Q: What does PBEsol give for the (100) Al2GaPAs2 surface (space group Imm2) (film thickness 4.0 Å)?
A: The γ_surf is 0.67 J m-2.